Calculated properties

Formula, Space group, Case, Method, Result
Mg2BaP2O8, "P-3, trigonal", -3% equibiaxial strain in (0001), SevenNet-0 (machine-learned potential), atomic volume 15.3 Å³ per atom
Sb2S2Se, "R3m, rhombohedral", -, PET-OMAD-S+D3(BJ) (machine-learned potential), G_VRH 22.24 GPa; Hill-averaged Young's modulus 57.66 GPa; C11 84.47 GPa; C12 30.33 GPa; C13 35.25 GPa; C33 58.47 GPa
Ti4GaC2O, P-6m2, -, HSE06, computed band gap 0.00 eV
InAg6Ni3Sb, "Cm, monoclinic", uniaxial strain ε = -1% along [010], PBEsol+DMFT, largest long-lived d-shell local moment in the paramagnetic state 0.261 Bohr magnetons; maximum instantaneous local moment of a d shell 0.978 Bohr magnetons; QP mass enhancement 1.628